Simulation summary

When K3CuAg2C6 (C2/m) is calculated with DFT-PBEsol (remark: doubtful: it relaxed to a cell whose proportions differ from the given one's by over 8%), the electron effective mass is 0.54 m0.

We ran BEEF-vdW on cubic LiZrRhSn (F-43m) and found that its electron effective mass is 2.55 m0.

When CsRbLi2Te2 (P4mm) is calculated with DFT-PBEsol, the electron effective mass is 0.24 m0.

When LiBaIrH6 (F-43m) is calculated with TASK, the electron effective mass is 0.66 m0.

When monoclinic ordered Ba0.25Sr0.75AgP0.5As0.5 (Cm) is calculated with DFT-r2SCAN, the electron effective mass is 0.05 m0.

We ran DFT-HSE06 on orthorhombic MgSi2O5 (Cmcm) and found that its electron effective mass is 0.45 m0.

We ran MGGAC on CaCdSn3O8 (Cm) and found that its electron effective mass is 0.31 m0.

When triclinic ordered In0.5Ga0.5AsO4 (P-1) is calculated with optB86b-vdW, the electron effective mass is 0.23 m0.

When tetragonal Al8NP7 (P-4m2) is calculated with r2SCAN+D4, the electron effective mass is 0.30 m0.

We ran DFT (LDA) on monoclinic CsHSe (Pm) and found that its electron effective mass is 0.36 m0.

We ran r2SCAN+D4 on orthorhombic ordered AlAs0.25Sb0.75 (Pmm2) and found that its electron effective mass is 0.23 m0.

We ran DFT-PBEsol on monoclinic Y3Ag4InS8 (C2/m) and found that its electron effective mass is 0.30 m0.

We ran optPBE-vdW on trigonal Cs6OTe2 (P-3m1) and found that its electron effective mass is 0.32 m0.

We ran N12 on rhombohedral CaZnSbH (R-3m) and found that its electron effective mass is 0.48 m0.

We ran PBEsol+D3 on trigonal AlSbSiS (P3m1) (remark: doubtful) and found that its electron effective mass is 0.47 m0.

When orthorhombic ordered CsNa0.5Li0.5ZnSe2 (C222) is calculated with WC, the electron effective mass is 0.19 m0.

We ran mBEEF on RbMgZnBO3Br2 (R3) and found that its electron effective mass is 0.48 m0.

We ran MVS on SrMgO4 (C2) and found that its electron effective mass is 1.53 m0.

We ran MS0 on orthorhombic GaAlNP (Pmc2_1) and found that its electron effective mass is 0.27 m0.

When monoclinic NaLiLaScTe4 (P2/m) is calculated with DFT-r2SCAN (remark: doubtful), the electron effective mass is 0.56 m0.

When trigonal YGa4AlP6 (P3m1) is calculated with DFT-r2SCAN (remark: doubtful), the electron effective mass is 1.05 m0.

We ran DFT-PBEsol on Rb3KS2 (P-4m2) and found that its electron effective mass is 0.34 m0.

We ran MS0 on trigonal NaGeO6I (P312) and found that its electron effective mass is 0.53 m0.

When orthorhombic BeZn3SeTe2S (Pmm2) is calculated with DFT-HSE06, the electron effective mass is 0.20 m0.

When HgZn4SSe4 (I-4m2) is calculated with DFT (LDA), the electron effective mass is 0.05 m0.

We ran DFT-HSE06 on monoclinic ordered In0.2Al0.8Sb0.4P0.6 (Cm) and found that its electron effective mass is 0.34 m0.

We ran DFT-PBEsol on rhombohedral NaNCO (R3m) (under 10 GPa pressure) and found that its electron effective mass is 0.60 m0.

We ran TPSS on rhombohedral B3N2As (R32) and found that its electron effective mass is 0.85 m0.

We ran DFT-r2SCAN on rhombohedral PbSc2GeO6 (R3) and found that its electron effective mass is 0.80 m0.

We ran GLLB-SC on B3NP2 (Imm2) and found that its electron effective mass is 0.36 m0.

When trigonal RbPbIrH6 (P3m1) is calculated with DFT-PBEsol, the electron effective mass is 0.75 m0.

We ran DFT-HSE06 on BaCa2PSb (P4mm) and found that its electron effective mass is 0.47 m0.